| crystal | space group | functional | result | experimental value |
|---|---|---|---|---|
| V₄BeSiSb₂ | I4/mcm | DFT (r2SCAN) | crystal density 6.45 g/cc; E_coh 4.22 eV/atom; total density of states (TDOS) at EF 0.35 per eV per atom | - |
| monoclinic digallium trisulfide | Cc | DFT (r2SCAN) | crystal density 3.56 g/cc; ΔE vs. competing phases -32 meV atom⁻¹; E_coh 3.72 eV/atom | density 3.65 g/cm³ (298 K), cohesive energy 3.92 eV per atom (heats of formation) |
| Mn₂TiO₆ | P1 | r2SCAN+rVV10 | crystal density 4.86 g/cc; ΔE vs. competing phases 40 meV atom⁻¹; E_coh 5.69 eV/atom | - |
| CoMnN2 | P-4m2 | DFT (r2SCAN) | crystal density 5.75 g/cc; E_coh 4.62 eV/atom; total density of states (TDOS) at EF 0.206 per eV per atom | - |
| Rh7Ga3 | C2/m | DFT-PBE | crystal density 10.89 g/cc; ΔE vs. competing phases 33 meV atom⁻¹; E_coh 5.17 eV/atom; total density of states (TDOS) at EF 0.75 per eV per atom | - |
| Li₈LaSi₄ | I4/mmm | DFT-PBE | crystal density 2.39 g/cc; ΔE vs. competing phases 142 meV atom⁻¹; E_coh 2.94 eV/atom; total density of states (TDOS) at EF 0.52 per eV per atom | - |
| TiNi3 | R-3m | DFT (r2SCAN) | crystal density 8.16 g/cc; ΔE vs. competing phases -93 meV atom⁻¹; E_coh 5.12 eV/atom; total density of states (TDOS) at EF 0.24 per eV per atom | - |
| Dy₂Pd₂Pb | P4/mbm | DFT (r2SCAN) | crystal density 11.14 g/cc; ΔE vs. competing phases -44 meV atom⁻¹; total density of states (TDOS) at EF 0.52 per eV per atom | - |
| Co2O3 | R-3c | DFT (r2SCAN) | crystal density 6.54 g/cc; ΔE vs. competing phases -39 meV atom⁻¹; E_coh 4.92 eV/atom | Co2O3 (hexagonal): density 5.18 g/cm³ |
| CsAuS₃ | P2₁/m | DFT-PBEsol | crystal density 4.98 g/cc | - |
| antimony telluride iodide | Pnma | DFT (r2SCAN) | crystal density 5.53 g/cc; ΔE vs. competing phases -24 meV atom⁻¹; E_coh 2.29 eV/atom | density 5.96 g/cm³ (298 K, X-ray) |
| HfCu2P2 | P-3m1 | DFT (r2SCAN) | crystal density 8.03 g/cc; E_coh 4.90 eV/atom; total density of states (TDOS) at EF 0.10 per eV per atom | - |